Simulation summary

Compound & Space group & Theory & First-order pressure coefficient of the electronic gap [meV/GPa] & Theoretical V(dE_g/dV) [eV] & Theoretical logarithmic volume derivative of the minimum direct bandgap [eV] & Bulk modulus of elasticity [GPa] \\
\hline
La$_{4}$MgSi$_{3}$O$_{13}$ & P6$_{3}$ & r²SCAN & 30.6 & -3.85 & -3.99 & 126 \\
α-Cs$_{3}$Sb$_{2}$Cl$_{9}$ & P$\bar{3}$m1 & r2SCAN+rVV10 & -99.4 & 1.55 & 2.07 & 15.6 \\